First-principles data

With HSE06 on r2SCAN geometries, we obtain for an In atom (bonded to 5 O; to 4 O without the defect; 3.61 Å from the defect) at an O vacancy (charge 0; the missing O was bonded to 1 In, 1 Ga and 2 Zn; nearest metals Ga at 1.8 Å, In at 2.3 Å, Zn at 2.5 Å, Zn at 2.5 Å and Zn at 3.2 Å) in amorphous InGaZnO4 (remark: such values missed their lab check, which had only other elements; a learned potential made the glass) a quadrupole coupling constant C_Q of ¹¹⁵In of -286 MHz.